DFT results

r²SCAN run on baddeleyite-type hafnium oxide, C_O–C_O pair, charge +1, at a 3-fold site of O, C1 symmetry, local vibrational mode: the only one, mainly a stretch of C-C (remark: its lab check passed, but had no case like this) finished: mode frequency (harmonic) = 1634 1/cm, harmonic vibrational frequency with carbon-13 substituted for both of the defect's carbon-12 atoms = 1569 1/cm